orthorhombic MgTe₂ (Pnnm) | hybrid DFT (HSE06) | calculated maximum bandgap in the neighbourhood of the Fermi energy: 1.481 eV | calculated electronic gap between occupied and empty levels: 1.481 eV
TaVIr2Ge2 (Pm) | DD-RSH-CAM | calculated maximum bandgap in the neighbourhood of the Fermi energy: 1.152 eV | calculated electronic gap between occupied and empty levels: 1.152 eV
rhombohedral TlGaF₆ (R3̄) | TPSSh | calculated maximum bandgap in the neighbourhood of the Fermi energy: 4.273 eV | calculated electronic gap between occupied and empty levels: 4.273 eV
kieserite-type H₂NiSeO₅, V_O⁰ defect (next to 2 H), 36-atom cell | RS-DDH | calculated maximum bandgap in the neighbourhood of the Fermi energy: 5.326 eV | calculated electronic gap between occupied and empty levels: 5.326 eV | total spin magnetic moment of the cell: 8 Bohr magnetons | largest on-site spin moment: 1.750 Bohr magnetons
monoclinic MgY₂HfO₆ (P2₁/c), V_Mg⁰ defect, 40-atom cell | DFT (r2SCAN) | calculated maximum bandgap in the neighbourhood of the Fermi energy: 5.071 eV | calculated electronic gap between occupied and empty levels: 0.000 eV
monoclinic MgGeP₂O₈ (C2/m), Mg_Ge⁰ defect, 48-atom cell | hybrid DFT (HSE06) | calculated maximum bandgap in the neighbourhood of the Fermi energy: 4.260 eV | calculated electronic gap between occupied and empty levels: 1.112 eV | total spin magnetic moment of the cell: 2 Bohr magnetons | largest on-site spin moment: 0.450 Bohr magnetons
orthorhombic Ca₂SiS₄ (Ama2), Si_S⁰ defect (5-fold site), 28-atom cell | B1WC | calculated maximum bandgap in the neighbourhood of the Fermi energy: 1.494 eV | calculated electronic gap between occupied and empty levels: 1.494 eV | total spin magnetic moment of the cell: 2 Bohr magnetons | largest on-site spin moment: 0.442 Bohr magnetons
monoclinic Sn₄Ge₄SSe₇ (Pm), V_Ge⁰ defect (site 3 of 3), 32-atom cell | hybrid DFT (HSE06) (remark: doubtful: the run may have ended in a false, metastable or unconverged electronic or spin state) | calculated maximum bandgap in the neighbourhood of the Fermi energy: 1.151 eV | calculated electronic gap between occupied and empty levels: 0.000 eV
monoclinic Pb₂SO₄F₂ (C2/c) | DFT-PBEsol | calculated maximum bandgap in the neighbourhood of the Fermi energy: 3.639 eV | calculated electronic gap between occupied and empty levels: 3.639 eV
trigonal Ti₂MnF₉ (P3̄m1), Zr_Ti defect, 16.7% Zr | hybrid DFT (HSE06) (remark: doubtful) | calculated maximum bandgap in the neighbourhood of the Fermi energy: 1.865 eV
monoclinic Zn₂GeSiN₄ (Pm) | CAM-B3LYP | calculated maximum bandgap in the neighbourhood of the Fermi energy: 5.214 eV | calculated electronic gap between occupied and empty levels: 5.214 eV
orthorhombic Rb₂PdO₂ (Cmc2₁), Cs_Rb defect (4-fold site), 1 in 12 | hybrid DFT (HSE06) | calculated maximum bandgap in the neighbourhood of the Fermi energy: 3.016 eV | calculated electronic gap between occupied and empty levels: 3.016 eV
triclinic Mg₃ZnSi₄N₈ (P1) | HSE06+D3(BJ) | calculated maximum bandgap in the neighbourhood of the Fermi energy: 5.210 eV | calculated electronic gap between occupied and empty levels: 5.210 eV
GaAl2P3 (P21), Pb substituting for Ga, 1 in 4 | hybrid DFT (HSE06) | calculated maximum bandgap in the neighbourhood of the Fermi energy: 1.121 eV | calculated electronic gap between occupied and empty levels: 0.000 eV
trigonal Sn₄PtS₁₀ (P3̄m1), V_Sn⁰ defect (site 1 of 2), 45-atom cell | HISS (remark: doubtful) | calculated maximum bandgap in the neighbourhood of the Fermi energy: 0.923 eV | total spin magnetic moment of the cell: 2 Bohr magnetons | largest on-site spin moment: 0.724 Bohr magnetons
tetragonal LiSr₂AgO₄ (P4/mmm), V_Sr⁰ defect, 32-atom cell | HISS | calculated maximum bandgap in the neighbourhood of the Fermi energy: 1.782 eV | calculated electronic gap between occupied and empty levels: 0.261 eV | total spin magnetic moment of the cell: 2 Bohr magnetons | largest on-site spin moment: 0.237 Bohr magnetons
tetragonal BaLa₂FeS₅ (I4/mcm), Al_Fe defect, 1 in 4 | hybrid DFT (HSE06) (remark: doubtful) | calculated maximum bandgap in the neighbourhood of the Fermi energy: 0.967 eV
rhombohedral Ba₂LaTaO₆ (R3̄), Te_Ta defect, 1 in 4 | r2SCAN+rVV10 | calculated maximum bandgap in the neighbourhood of the Fermi energy: 2.217 eV | calculated electronic gap between occupied and empty levels: 0.000 eV
tetragonal MoGa₃ (P4₂/mnm), V_Ga⁰ defect (3-fold site), 32-atom cell | hybrid DFT (HSE06) | calculated maximum bandgap in the neighbourhood of the Fermi energy: 0.445 eV | calculated electronic gap between occupied and empty levels: 0.000 eV
Pb3Ga3Ge2SbO14 (P321), Cu substituting for Pb, 1 in 6 | DD-r2SCANH (remark: doubtful) | calculated maximum bandgap in the neighbourhood of the Fermi energy: 4.029 eV
monoclinic BaTiAs₂O₈ (C2/m), Si_As defect, 1 in 8 | DFT-PBEsol | calculated maximum bandgap in the neighbourhood of the Fermi energy: 2.560 eV | calculated electronic gap between occupied and empty levels: 0.000 eV
monoclinic CuZnGaSe₃ (Cm), Cd_Zn defect, 1 in 6 | GW (G₀W₀@r2SCAN) | calculated maximum bandgap in the neighbourhood of the Fermi energy: 0.787 eV | calculated electronic gap between occupied and empty levels: 0.787 eV
hexagonal NaAgF₂ (P6₃/mmc), Na_Ag⁰ defect, 32-atom cell | evGW0@PBEsol | calculated maximum bandgap in the neighbourhood of the Fermi energy: 4.497 eV | calculated electronic gap between occupied and empty levels: 4.497 eV
W4MoS10 (R3m) | DFT (LDA) | calculated maximum bandgap in the neighbourhood of the Fermi energy: 0.824 eV | calculated electronic gap between occupied and empty levels: 0.824 eV
rhombohedral BaPbF₆ (R3̄m), O_F defect, 8.33% O | DFT (LDA) (remark: doubtful) | calculated maximum bandgap in the neighbourhood of the Fermi energy: 3.417 eV
KReO4 (I41/a) | DD-r2SCANH | calculated maximum bandgap in the neighbourhood of the Fermi energy: 7.634 eV | calculated electronic gap between occupied and empty levels: 7.634 eV
monoclinic Ga₄Al₂P₃Sb₃ (Cm), In_Al defect (next to 2 P and 2 Sb), 1 in 6 | DFT (LDA) | calculated maximum bandgap in the neighbourhood of the Fermi energy: 0.344 eV | calculated electronic gap between occupied and empty levels: 0.344 eV
monoclinic GaAlNSb (Cc), V_N⁰ defect, 40-atom cell | hybrid DFT (HSE06) | calculated maximum bandgap in the neighbourhood of the Fermi energy: 0.543 eV | calculated electronic gap between occupied and empty levels: 0.000 eV
rhombohedral Ca₄NiO₆ (R3̄c), Pt_Ni defect, 1 in 4 | hybrid DFT (HSE06) | calculated maximum bandgap in the neighbourhood of the Fermi energy: 2.688 eV | calculated electronic gap between occupied and empty levels: 2.688 eV
rhombohedral Hg₂SeTe (R3m), Seᵢ⁰ defect, 32-atom cell | hybrid DFT (HSE06) | calculated maximum bandgap in the neighbourhood of the Fermi energy: 0.599 eV | calculated electronic gap between occupied and empty levels: 0.599 eV
monoclinic Y₂ScGaN₄ (C2/m), Y_Sc⁰ defect, 32-atom cell | hybrid DFT (HSE06) | calculated maximum bandgap in the neighbourhood of the Fermi energy: 1.609 eV | calculated electronic gap between occupied and empty levels: 1.609 eV
MgSiO₃ ilmenite, H_O defect, 1 in 42 | HSE06+SOC | calculated maximum bandgap in the neighbourhood of the Fermi energy: 4.690 eV | calculated electronic gap between occupied and empty levels: 2.487 eV | total spin magnetic moment of the cell: 1 Bohr magnetons | largest on-site spin moment: 0.165 Bohr magnetons | maximum absolute local orbital moment: 0.000 Bohr magnetons; vs expt.: undoped MgSiO3 (enstatite, Pbca): band gap 8.8 eV (300 K, normal-incidence specular reflectance)